Computed values

PBEsol predicts that orthorhombic ordered Al$_{0.5}$In$_{0.5}$As$_{0.5}$Sb$_{0.5}$ (space group Pmm2, no. 25) has a density ρ of 4.930 g/cc, an avg. NN distance r$_{NN}$ of 2.584 Å, a length of lattice vector a of 4.297 Å, a b lattice parameter of 4.341 Å, a cell parameter along the c axis of 6.111 Å and a mean bond length between the As site and its 4 nearest neighbours of 2.585 Å. PBEsol gives Fe3PtPd (space group P4mm) a density ρ of 12.09 g/cc, an avg. NN distance r$_{NN}$ of 2.580 Å, a length of lattice vector a of 2.696 Å, a cell parameter along the c axis of 17.73 Å and a mean bond length between the Pd site and its 12 nearest neighbours of 2.662 Å. r2SCAN gives cubic SnPdCu$_2$ (space group Fm$\bar{3}$m, no. 225) (remark: doubtful) a density ρ of 9.918 g/cc, an avg. NN distance r$_{NN}$ of 2.675 Å, a length of lattice vector a of 6.179 Å and a mean bond length between the Pd site and its 8 nearest neighbours of 2.675 Å. rev-vdW-DF2 predicts that TaMoTe4 (space group P-6m2) has a density ρ of 8.356 g/cc, an avg. NN distance r$_{NN}$ of 2.768 Å, a length of lattice vector a of 3.606 Å, a cell parameter along the c axis of 13.89 Å and a mean bond length between the Te site and its 3 nearest neighbours of 2.768 Å. PBEsol gives CuAu-I Al$_{0.5}$Ga$_{0.5}$As a density ρ of 4.450 g/cc, an avg. NN distance r$_{NN}$ of 2.461 Å, a length of lattice vector a of 4.025 Å, a cell parameter along the c axis of 5.678 Å and a minimum Ga–neighbor distance d$_{min}$ of 2.467 Å. PBEsol predicts that trigonal Ca$_2$BaF$_6$ (space group P$\bar{3}$m1, no. 164) (P3m1 order with 17% unlike pairs) has a density ρ of 3.984 g/cc, an avg. NN distance r$_{NN}$ of 2.364 Å, a length of lattice vector a of 4.036 Å and a cell parameter along the c axis of 19.58 Å. PBE gives monoclinic ordered PtIrGe$_{0.5}$Si$_{1.5}$ (space group Pm, no. 6) a density ρ of 12.64 g/cc, an avg. NN distance r$_{NN}$ of 2.427 Å, a length of lattice vector a of 5.523 Å, a b lattice parameter of 3.601 Å, a cell parameter along the c axis of 6.154 Å and an angle between the a and c axes of the conventional cell of 90.19 deg. PBEsol gives orthorhombic NbZr$_2$HfSi$_4$ (space group Pmm2, no. 25) a density ρ of 6.935 g/cc, an avg. NN distance r$_{NN}$ of 2.673 Å, a length of lattice vector a of 3.781 Å, a b lattice parameter of 7.567 Å, a cell parameter along the c axis of 4.738 Å and a mean bond length between the Nb site and its 12 nearest neighbours of 2.904 Å. PBEsol predicts that orthorhombic Al$_4$LiAu (space group Cccm, no. 66) has a density ρ of 5.374 g/cc, an avg. NN distance r$_{NN}$ of 2.599 Å, a length of lattice vector a of 4.948 Å, a b lattice parameter of 8.898 Å, a cell parameter along the c axis of 8.753 Å and a mean bond length between the Li site and its 10 nearest neighbours of 2.624 Å. r2SCAN gives orthorhombic AlYIn$_2$N$_4$ (space group Ama2, no. 40) a density ρ of 5.652 g/cc, an avg. NN distance r$_{NN}$ of 2.011 Å, a length of lattice vector a of 6.957 Å, a b lattice parameter of 6.926 Å and a cell parameter along the c axis of 9.793 Å. r2SCAN gives tetragonal BiTaK$_2$O$_6$ (space group P4/mmm, no. 123) a density ρ of 6.868 g/cc, an avg. NN distance r$_{NN}$ of 2.182 Å, a length of lattice vector a of 4.085 Å, a cell parameter along the c axis of 8.176 Å and a mean bond length between the Bi site and its 6 nearest neighbours of 2.070 Å. PBEsol predicts that orthorhombic SiHfS$_4$ (space group Cmmm, no. 65) has a density ρ of 4.813 g/cc, an avg. NN distance r$_{NN}$ of 2.342 Å, a length of lattice vector a of 8.115 Å, a b lattice parameter of 8.292 Å, a cell parameter along the c axis of 3.434 Å and a mean bond length between the Si site and its 6 nearest neighbours of 2.312 Å.